First-principles data

Y₂Pd₃Al₅ (Ibam, #72) by r²SCAN (remark: metallic, and in good metals electrons carry most of the heat) -> bulk over shear modulus 2.55, longitudinal sound speed 5.38 km/s, transverse sound speed 2.73 km/s, mean sound speed 3.06 km/s, Debye temperature 345 K, minimum lattice thermal conductivity 0.86 W/(m K)
ZnP (P1̄, #2) by r²SCAN -> colour CIELAB (L*) 67, colour CIELAB (a*) 1, colour CIELAB (b*) -4, colour CIELAB (C*) 4
Y₂PtCu₃Al₄ (P4̄m2, #115) by r²SCAN -> states at Fermi level with spin-orbit coupling 0.43 per eV per atom, cohesive energy with spin-orbit coupling 4.57 eV/atom
RhPt₆Cu (P4/mmm, #123) by r²SCAN -> permittivity at 633 nm (ε1) -22, permittivity at 633 nm (ε2) 26